Simulation summary

Within optB88-vdW//rev-vdW-DF2, SiH2F2 adsorbed on Si-terminated ZrSi2(021) (axes c < a < b) (remark: the same calculation in rev-vdW-DF2 missed its lab check) is found to have an adsorption energy (negative if bound) of -0.36 eV and a formation energy (against HF(g), SiH4(g) and H2(g)) of -2.94 eV.